Calculated properties

- CaAgP (P-62m): DFT-PBEsol (remark: doubtful) elastic stiffness c44 51.08 GPa, Voigt-Reuss-Hill Poisson ratio ν_VRH 0.246, vL (polycrystal) 5.229 km/s, shear sound speed (polycrystalline) 3.034 km/s, Debye temperature from elastic constants 374.6 K
- ScAlSe3 (P3m1, trigonal): MACE-MPA-0+D3(BJ) (machine-learned potential) elastic stiffness c44 15.49 GPa, Voigt-Reuss-Hill Poisson ratio ν_VRH 0.263
- CdI2-type hafnium diselenide: PBE+D3(BJ) elastic stiffness c44 14.24 GPa, Voigt-Reuss-Hill Poisson ratio ν_VRH 0.203
- MgCdZnO3 (P3m1): SevenNet-0 (machine-learned potential) elastic stiffness c44 45.15 GPa
- HgZnSeTe (P3m1, trigonal): DFT-PBEsol (remark: doubtful) elastic stiffness c44 14.75 GPa, Voigt-Reuss-Hill Poisson ratio ν_VRH 0.349, vL (polycrystal) 3.260 km/s, shear sound speed (polycrystalline) 1.568 km/s, Debye temperature from elastic constants 172.3 K
- SnGe4STe4 (R3m, rhombohedral): PET-OMat-S (machine-learned potential) elastic stiffness c44 22.87 GPa, Voigt-Reuss-Hill Poisson ratio ν_VRH 0.254, vL (polycrystal) 3.066 km/s, shear sound speed (polycrystalline) 1.761 km/s, Debye temperature from elastic constants 192.0 K
- HfZr2CN2 (I4mm): SevenNet-l3i5 (machine-learned potential) elastic stiffness c44 118.8 GPa
- In4SeS3 (R3m): MACE-MPA-0+D3(BJ) (machine-learned potential) elastic stiffness c44 12.62 GPa, Γ-point frequency of the computational cell's topmost phonon branch 296.3 cm⁻¹, Voigt-Reuss-Hill Poisson ratio ν_VRH 0.246
- InAlO3 (R3m, rhombohedral): MACE-MPA-0 (machine-learned potential) elastic stiffness c44 102.5 GPa, Voigt-Reuss-Hill Poisson ratio ν_VRH 0.297, vL (polycrystal) 7.186 km/s, shear sound speed (polycrystalline) 3.860 km/s, Debye temperature from elastic constants 573.1 K
- Th2Zn (I4/mcm, tetragonal): PET-MAD-S 1.6 (machine-learned potential) elastic stiffness c44 27.87 GPa, Voigt-Reuss-Hill Poisson ratio ν_VRH 0.323, vL (polycrystal) 3.032 km/s, shear sound speed (polycrystalline) 1.549 km/s, Debye temperature from elastic constants 172.9 K
- Mg3SiO5 (P4/nmm, tetragonal): SevenNet-l3i5 (machine-learned potential) elastic stiffness c44 93.62 GPa, Γ-point frequency of the computational cell's topmost phonon branch 982.5 cm⁻¹, Voigt-Reuss-Hill Poisson ratio ν_VRH 0.273, vL (polycrystal) 8.666 km/s, shear sound speed (polycrystalline) 4.842 km/s, Debye temperature from elastic constants 726.9 K
- In4AlSb5 (R3m, rhombohedral): DFT-PBEsol elastic stiffness c44 19.32 GPa